clean Si(111)-2×2 with adatoms, reaction SiH3Cl(g) → SiH3* + Cl* (dissociative adsorption; SiH3 goes to the Si rest atom and Cl to the Si adatom) at an adatom and the nearest rest atom (bare Si and bare Si), 1.54 nm² cell by r2SCAN+rVV10 => length of the new Si-Si bond in the product 2.35 Å, d(Cl–Si) of the new bond in the product 2.07 Å